| compound | symmetry | functional | σ_abs at the first P K-edge XAS peak (BSE) [Mb] |
|---|---|---|---|
| orthorhombic SiPF7 | Pmn21 | the Bethe-Salpeter equation for an X-ray absorption spectrum (on r²SCAN's bands) | 1.28 |
| monoclinic phosphorus trifluoride | Cm | the Bethe-Salpeter equation for an X-ray absorption spectrum (on r²SCAN's bands) | 1.27 |